compound	symmetry	system	functional	result
cubic TiNi4GeO8	F-43m, cubic	-	r2SCAN	calculated min. direct gap 2.33 eV
Ag3ScCl6	R-3	-	HSE06	calculated min. direct gap 4.33 eV; calculated E_gap with SO coupling 4.23 eV
CaTeO3	P21	-	HSE06	calculated min. direct gap 4.13 eV
triclinic GaIn6Bi17O36	P1, triclinic	no spin	r2SCANh	calculated min. direct gap 3.11 eV; ρ 8.33 g/cm^3
monoclinic MgAg2SiS4	Pc, monoclinic	-	HSE06	calculated min. direct gap 3.28 eV; calculated E_gap with SO coupling 3.14 eV
triclinic vanadium(III) bromide	P-1, triclinic	-	r2SCAN+U+rVV10	calculated min. direct gap 0.99 eV
Cu2ZnIn2S5	I-42d	-	HSE06	calculated min. direct gap 1.49 eV
Rb2Zn5As4	Cmcm	-	HSE06	calculated min. direct gap 1.34 eV; calculated E_gap with SO coupling 0.91 eV